First-principles data

As measured, NbBr5 (phase not stated) has a band gap of 2.0 eV.
Task: estimate the r2SCAN+rVV10 result for NbBr₅ (niobium pentabromide) (No. 12).
Answer: calculated energy gap 1.76 eV

Task: estimate the HSE06 result for TiSCl (No. 164).
Answer: bandgap calculated with the HSE06 hybrid functional 1.20 eV